DFT results

At the Boltzmann equation in r2SCAN+rVV10 level, Ga2 In1 Sb3 (Cc) shows a fraction of the phonon thermal conductivity carried by interband tunneling at room temperature (r2SCAN BTE) of 0.87 %, a max-to-min anisotropy ratio of the phonon thermal conductivity at room temperature from r²SCAN BTE calculations of 1.09, a r2SCAN BTE phonon thermal conductivity κph in the direction of poorest heat conduction at room temperature of 12.90 W m-1 K-1, an average phonon broadening relative to mode frequency at room temperature from the BTE with the r2SCAN functional of 0.65 % and a mean phonon thermal conductivity κph at room temperature calculated using r2SCAN with van der Waals corrections of 13.5 W m-1 K-1.
According to Boltzmann equation in r2SCAN+rVV10, In2 Mg2 S4 Te1 (P-3m1) has a fraction of the phonon thermal conductivity carried by interband tunneling at room temperature (r2SCAN BTE) of 2.36 % and an average phonon broadening relative to mode frequency at room temperature from the BTE with the r2SCAN functional of 2.61 %.